Computed values

| formula | case | method | remark | W 4f7/2 XPS peak position on a Fermi-referenced binding-energy scale calibrated with one measured line [eV] | XPS chemical shift of W 4f7/2 from the substrate component [eV] |
|---|---|---|---|---|---|
| pristine tungsten (110) substrate | surface W atom (bonded to 10 W, and to Ru of the adsorbate; level with the adsorbate-free surface's top heavy atom; one of 4 alike) beside the adsorbed product of the step RuCp2 → Ru(C5H5)* + C5H5*, coverage 0.88 per nm² | PBEsol ΔSCF on r²SCAN+rVV10 geometries | its lab check passed, but had no case like this; the product may have lower forms | 31.20 | -0.19 |